Crystal & Space group & System & Theory & Remark & Result \\
\hline
the gas-phase ion-pair formation e⁻ + SiF(NH2)3 → SiF(NH2)2⁺ + NH2⁻ + e⁻ & - & - & CCSD(T)//ωB97X-D3(BJ) & not checked against measurements & thermochemical threshold at 0 K 10.52 eV \\
amorphous Zn2SiO4 & - & reaction Si-O + H2O → Si-OH + H-O of one molecule with one Si-O bond, at one 1.66 Å bond picked as typical, with the attacked Si bonded to 4 O, and the leaving O to 2 Si and 1 Zn at angles of 120° and 121° to the bond & PBE0-D3(BJ) on r2SCAN+rVV10 geometries & barely checked against measurements; a learned potential made the glass; other bonds change too; probably about 0.2 eV too low, to judge by coupled cluster on molecules; the search is unsure in glasses with a metal; the highest of 2 saddles; includes a lasting rearrangement of the glass & E(TS) − E(free molecule) − E(empty glass) 1.47 eV \\
gas-phase formation of Sn(CH$_3$)Cl$_3$ and Al(CH$_3$)$_2$Cl from SnCl$_4$ and Al(CH$_3$)$_3$ via ligand exchange & - & - & CCSD(T)//ωB97X-D3(BJ) & not checked against measurements; its basis overbinds saddles with such heavy atoms, so the barrier is probably too low & singlet TS enthalpy relative to isolated reactants (T = 298 K) -6.7 kJ mol⁻¹ \\
gas-phase dissociation InH2(NHtBu)⁺ → InH2⁺ + NHtBu & - & - & ωB97M-V//ωB97X-D3(BJ) & not checked against measurements & fragmentation energy at 0 K 2.04 eV \\
gas-phase reaction Al(Me-amd)Cl2 → Al(CH3)Cl2 + CH3NCNCH3 & - & Me-amd: N,N'-dimethylacetamidinate & r2SCAN+rVV10//PBE0-D3(BJ) & not checked against measurements & ΔH$_r$(T = 298 K) 281.2 kJ mol⁻¹ \\
C-for-N substitution in a monoclinic HfO$_2$(010) stack with TiN(001) electrodes on both sides and 3.7 extra O per nm² & - & at interface 1, in the electrode monolayer next to the oxide, with 5 Ti–defect bonds, 9.4×10¹³ cm⁻² & LAK & one site in one model; not checked against measurements & E$_{form}$ at the electrode E$_F$ vs. graphite and molecular N$_2$ 2.20 eV \\
freestanding (111)-oriented ZrO$_2$ thin film 5 cation layers thick, cut from the ferroelectric orthorhombic Pca2_1 phase & - & [001] polar axis, nitrogen replacing surface oxygen, 1 × (2 N for 3 O) per face per 46 Å² & r2SCAN on r2SCAN+rVV10 geometries & not checked against measurements; includes the effect of the field from its faces' net charge; it may have no barrier to the lower form; only metastable & surface excess energy per unit area, averaged over the top and bottom surfaces and referenced to the crystal and free NH$_3$ and H$_2$O at 0 K 3.139 J/m^2; excess energy over the bulk monoclinic (P21/c) polymorph and free NH$_3$ and H$_2$O molecules at 0 K 946.5 meV per cation; net energy cost per swap of 3 O in the bare film for 2 N, supplied by NH$_3$ with loss of H$_2$O (negative if downhill) 5.114 eV \\
interstitial O in a bcc Mo Σ27 (1 -4 1)/(-11 -4 5) asymmetric GB with 35.4° misorientation & - & 87 sites prescreened with a machine-learned potential, this one at rank 3 from the most stable, 0.79 solute atoms per square nanometre & r2SCAN & not checked against measurements & E$_{seg}$ relative to the most stable site in bulk Mo (negative if bound) -2.49 eV \\
gas-phase dissociative ionization e⁻ + Se(SiMe3)Cl → Se(SiMe3)⁺ + Cl + 2 e⁻ & - & - & CCSD(T)//ωB97X-D3(BJ) & not checked against measurements & thermochemical threshold at 0 K 11.06 eV \\
β-silicon nitride & - & Se substituting for N, N site with Si coordination number 3 and average bond distance 1.73 Å, supercell moment 0 μB for charge +1, 1 μB for charge 0, metastable atomic arrangement for charge +1 & HISS & one charge is never the lowest (negative U); one vibration describes it poorly; such barriers missed their lab check, and real ones can be far lower & classical hole-capture energy barrier from the crossing of the configuration-coordinate curves, initial charge 0 0.93 eV \\
the aqueous cleavage of the Ge-Si bond of Ge(SiH3)(OH)2-SiH3 (a cluster model of SiGe) by HCl & - & 3 further explicit waters, etchant at 1 mol/L, its parts already together, direct path with no adduct & ωB97M-V/SMD//B3LYP-D4 & this method missed its lab check; ωB97M-V's barriers for Ge and SiGe are far above those from measured etch rates & gas-phase ΔE$_{el}$ part of the activation Gibbs energy at 25 °C 158.3 kJ mol⁻¹; continuum solvation contribution to the Gibbs energy of activation at 25 °C -5.1 kJ mol⁻¹; zero-point vibrational energy (ZPVE) contribution to the Gibbs energy of activation at 25 °C -6.5 kJ mol⁻¹; thermal enthalpy contribution to ΔG‡ at 25 °C -5.2 kJ mol⁻¹; entropic contribution (−TΔS‡) to the Gibbs free energy of activation at 25 °C 10.3 kJ mol⁻¹ \\
amorphous SiO$_2$ with a surface fluorine density of 4.1 nm⁻² & - & Cl atom (in CH3AlCl; bonded to Al) of reacted AlMe2Cl (split into CH3AlCl (on O) and CH3 (on Si)), adsorbed at a surface density of 0.69 × 10¹⁴ per cm² & PBEsol ΔSCF on r2SCAN+rVV10 geometries & not checked against measurements; one small patch, and a learned potential made the glass; the surface is metastable, as it has a lower form; other products may be lower & core-level Cl 2p3/2 binding-energy shift (relative to Cl bonded to Al in gaseous AlMe2Cl) -0.50 eV \\
H_i near the Si$_3$N$_4$/Al$_{0.25}$Ga$_{0.75}$N interfaces (polar faces of Al$_{0.25}$Ga$_{0.75}$N) & - & defect bound to 1 N at q = +1 and to 1 Si at q = -1, located in amorphous Si$_3$N$_4$ 5.4 Å from interface 2 with N-polar (000-1) Al$_{0.25}$Ga$_{0.75}$N & HSE06 & one site in one model; a metastable level; includes a wider rearrangement of the stack; not converged with the cell's size; this method missed its lab check & ε$_{vert}$(0→-1) − E$_{VBM}$(Al$_{0.25}$Ga$_{0.75}$N) 3.28 eV; lattice relaxation energy following the vertical 0 → -1 transition 1.10 eV; ε$_{vert}$(-1→0) − E$_{VBM}$(Al$_{0.25}$Ga$_{0.75}$N) 1.32 eV; lattice relaxation energy following the vertical -1 → 0 transition 0.87 eV; configuration coordinate displacement ΔQ for the 0/-1 transition 2.0 amu^½ Å \\
the 180° domain wall on (11-20) in wurtzite Zn0.750Ca0.250O & - & the armchair inversion boundary, one random arrangement of 240 sites & r2SCAN+rVV10 & - & cell length a (monodomain) 3.367 Å; single-domain lattice constant c 5.217 Å \\
boron nitride & F-43m, cubic & B vacancy, lowest-energy structure taken separately for each charge & r2SCAN & not checked against measurements & charge-state -1 relaxation volume, Fermi level pinned to the valence band edge 1.7 Å³; relaxation volume ΔV$_{rel}$ of the -1 charge state, Fermi energy at the conduction band edge 1.1 Å³; (dE_f/dε_∥)_min over orientations, (001) biaxial strain, tension positive, q = -1, E$_F$ = E$_{VBM}$ -95 meV/%; max. slope of formation energy vs. (001) biaxial tensile strain across orientational variants of the defect, q = -1, E$_F$ = VBM -48 meV/%; lowest slope of formation energy vs. tensile strain among defect orientations, uniaxial stress along [110], charge -1, Fermi level at the valence band maximum -89 meV/%; strain coefficient of the formation energy (tension positive) for uniaxial loading along [110] with free lateral relaxation, most positive over orientations, charge -1, Fermi level at E$_V$ -7 meV/% \\
third transition state in the aqueous cleavage of the Si-C bond of Si(OH)3-C(SiH3)3 (a cluster model of SiC or SiCO) by HF2⁻ & - & 3 further explicit waters, etchant at 1 mol/L, associative path; at this point: 3 H transfers & ωB97M-V/SMD//B3LYP-D4 & - & IAO net charge q(Si) of the central atom 1.99 e; IAO atomic charge on the departing C atom -1.47 e \\
amorphous In-Zn-O with In:Zn = 2:1 & - & O atom (bonded to 1 In and 2 Zn; 3.65 Å from the defect) at an O vacancy holding one H (charge -1; as H on metal; the missing O was bonded to 3 In and 1 Zn; nearest metals Zn at 1.8 Å, In at 1.8 Å, In at 2.2 Å, Zn at 2.9 Å and In at 3.2 Å) & LAK on r2SCAN geometries & such values missed their lab check; a learned potential made the glass; it may ionize in a larger cell; metals trap two of the electrons, and in HSE06 such forms are almost never as stable as charge +1 & electric quadrupole coupling constant C_Q of the O-17 nucleus 3.56 MHz \\
gaseous AlCl2(NEtMe) & - & name: dichloro(ethylmethylamido)aluminium & ωB97M-V without VV10//ωB97X-D3(BJ) & not checked against measurements & static isotropic electronic polarizability α$_{iso}$ 14.5 Å³ \\
polar Pca2₁ phase of HfO$_2$ with 12.5 cat.% Eu and compensating vacancies on 3.12% of O sites & - & stress-free, Hf$_{28}$Eu$_4$O$_{62}$ SQS supercell, one configuration & HSE06 & not checked against measurements & Hill-averaged bulk modulus 197 GPa; arithmetic mean of the Voigt and Reuss shear moduli 91 GPa \\
amorphous InGaZnO4 of low density (4.75 g/cm³) & - & O atom (bonded to 2 In and 1 Ga; 2.81 Å from the defect) at an O vacancy (charge +2; the missing O was bonded to 1 In and 2 Ga; nearest metals Ga at 1.9 Å, Ga at 2.0 Å, In at 2.4 Å, Ga at 3.3 Å and Ga at 3.5 Å) & r2SCAN & not checked against measurements; a learned potential made the glass; without the cell's charged background, about 0.2 eV higher per unit of positive charge; with the core hole its sign may differ & O 1s binding energy shift in the initial-state approximation, relative to the O mean in the pristine film 0.35 eV; defect-induced initial-state shift in the O 1s binding energy of the same atom 0.49 eV \\
(2×2) phase of fcc-site O on Ir(111) at 1/4 ML coverage & - & Si atom (in Cl3Si; bonded to 3 Cl, and to O of the surface) of reacted Si2Cl6 (split into Cl2Si (on Ir and O), Cl3OSi (with O from the slab, on Ir) and Cl (on Ir)), adsorbed at a surface density of 0.98 × 10¹⁴ per cm² & r2SCAN ΔSCF on r2SCAN+rVV10 geometries & not checked against measurements; other products may be lower & chemical shift of the silicon 2p3/2 binding energy relative to Si with 3 Cl and one Si as neighbours in Si$_2$Cl$_6$ vapour after adding the work function of the surface without adsorbate -0.37 eV; Si 2p3/2 core-level shift in the initial-state approximation (referenced to Si bonded to 3 Cl and Si in gas-phase Si$_2$Cl$_6$, with the pre-adsorption work function added) 0.99 eV; core-hole screening contribution to the Si 2p3/2 XPS shift from Si coordinated to 3 Cl and Si in Si$_2$Cl$_6$ vapor with the pre-adsorption surface work function added -1.36 eV \\
freestanding (011)-oriented Hf$_{0.5}$Zr$_{0.5}$O$_2$ thin film 12 cation layers thick, cut from the ferroelectric orthorhombic Pca2_1 phase & - & polar axis along c, alternating Hf and Zr planes, clean surfaces labeled by the as-cut polarization & r2SCAN+rVV10 & not checked against measurements; the film left that phase as it relaxed, and what it became depends on the search & effective CN in cation plane 1, counted from the surface toward which the polarization points 5.6; effective CN in cation plane 2, counted from the surface toward which the polarization points 6.5; effective CN in cation plane 3, counted from the surface toward which the polarization points 6.3; effective CN in cation plane 4, counted from the surface toward which the polarization points 6.4; effective CN in cation plane 5, counted from the surface toward which the polarization points 6.3; effective CN in cation plane 6, counted from the surface toward which the polarization points 6.3 \\
gas-phase reaction Si(OCH3)3(CH2CH2CH3) + cyclo[OSiH2OSiH2OSiH2] → Si(OCH3)2(CH2CH2CH3)(OSiH2OSiH2OSiH2OCH3) & - & second reactant: a molecular model of a siloxane ring of three Si; surface modeled: silica & r2SCAN-D4//ωB97X-D3(BJ) & not checked against measurements; a lower saddle may exist & 298 K enthalpy of the transition structure for elementary step 2 of 2 on the singlet PES relative to infinitely separated reactants 36.7 kJ mol⁻¹ \\
bare W(110) versus amorphous HfO2 with 6.7 OH per nm² & - & initial uptake of tetrakis(dimethylamido)hafnium after the inhibitor C6H6 (100 Pa; a full layer wherever it stays), precursor at 10 Pa & transition-state theory on rev-vdW-DF2//r2SCAN+rVV10 (no better than guessing on published processes) & this method missed its lab check on sticking probabilities; first steps on ideal surfaces, not a film's selectivity; one patch of a glass that a learned potential made; this approach missed its lab check on selectivity; uptake on W(110) is rough & log10(R_W(110)/R_HfO$_2$) for uptake at 150 °C -18.4; log10(R_W(110)/R_HfO$_2$) for uptake at 250 °C -16.9; log10(R_W(110)/R_HfO$_2$) for uptake at 350 °C -15.7 \\
gas-phase dissociative electron attachment e⁻ + YH(OMe)2 → YH(OMe)⁻ + OCH3 & - & - & PBE0-D3(BJ)//ωB97X-D3(BJ) & not checked against measurements & thermochemical threshold at 0 K 3.98 eV \\
bare W(110) & - & reaction Hf(OtBu)4 → Hf(OtBu)3* + OtBu* (Hf(OtBu)4 = tetrakis(tert-butoxo)hafnium) at a full inhibitor layer of acetic acid (bound by AcOH → C2H3O2* + ½ H2; 7.4 per nm²), 1.48 nm² cell & optB88-vdW//r2SCAN+rVV10 & not checked against measurements; a surface atom is drawn up, over an unknown barrier; from a constrained structure, not a true saddle; the inhibitors move aside, over an unknown barrier & apparent barrier (transition state vs. separated reactants) 7.12 eV; activation barrier relative to the adsorbed state 8.15 eV; ΔE$_{TS}$, inhibited minus uninhibited surface, each at its best site 9.54 eV \\
the gas-phase ion-pair formation e⁻ + Zr(OMe)4(NH3) → Zr(OMe)4⁻ + NH3⁺ + e⁻ & - & - & PBE0-D3(BJ)//ωB97X-D3(BJ) & not checked against measurements & thermochemical threshold at 0 K 11.01 eV \\
gas-phase dissociative electron attachment e⁻ + MoOCl(NEt2) → MoCl(NEt2) + O⁻ & - & - & PBE0-D3(BJ)//ωB97X-D3(BJ) & not checked against measurements; a ground state's spin is unsure & thermochemical threshold at 0 K 4.95 eV \\
4-atom Ta cluster on the clean buckled-dimer Si(100)-p(2×2) surface & - & without surface reaction & PBEsol & the same calculation in r2SCAN+rVV10 missed its lab check; an atom lies within the surface; may include a change of the surface itself; the flat form isn't level & energy of the heaped or upright form less the flat-lying form 1.56 eV \\
Ti(HCl)(NH)Cl2 adsorbed on N/Ti-terminated TiN(100) & - & - & rev-vdW-DF2 & some starts fell apart, so it may be short-lived & net charge of the adsorbed species by Bader analysis -0.59 e; adsorption-induced work function change at a coverage of one adsorbate per 1.07 nm² 0.42 eV; highest harmonic wavenumber of the adsorbate 3419 cm^-1 \\
single hydrogen atom at an oxygen vacancy site in amorphous In-Ga-Zn oxide, cation ratio In:Ga:Zn = 2:3:1 & - & charge state -1, H bonded to Ga (1.61 Å) and In (2.14 Å), closest O 2.45 Å away from H & r2SCAN & a learned potential made the glass; this method's wavenumbers just missed their lab check & frequency of the highest harmonic H mode 1701 cm^-1; Bader charge of H -0.45 e \\
C at a subsurface interstitial site of the Al/Sc-terminated Al$_3$Sc(111) surface & - & 1.1 C nm⁻², minimum-energy subsurface site no deeper than 2.15 Å & rev-vdW-DF2 & - & height of the carbon atom over the uppermost atoms of the pristine surface -1.30 Å; nearest-neighbor C–Al distance 2.06 Å; nearest-neighbor C–Sc distance 2.13 Å; Bader charge on C -2.94 e \\